Simulation summary

At the r2SCAN meta-GGA level, IrPdCuGa (space group F-43m) shows an average atomic basin volume of iridium from Bader analysis of 18.1 Å^3, an average atomic basin volume of palladium from Bader analysis of 15.1 Å^3, an average atomic basin volume of copper from Bader analysis of 10.2 Å^3 and an average atomic basin volume of gallium from Bader analysis of 10.5 Å^3.